Computed values

[r²SCAN+rVV10] freestanding (001) film of orthorhombic TiO2 (brookite, space group Pbca) with a thickness of 6 cation layers, indexed with a = 9.2 Å, b = 5.4 Å, c = 5.1 Å, coverage of 5 H2O per 50 Å² on each surface (remark: not checked against measurements; these methods wrongly put other TiO2 phases below rutile): total energy referenced to the bulk P42/mnm rutile phase and isolated H2O molecules (T = 0 K) = -136.2 meV per cation, relative energy of the corresponding bulk phase (bulk rutile, P42/mnm, taken as zero) = -15.8 meV per cation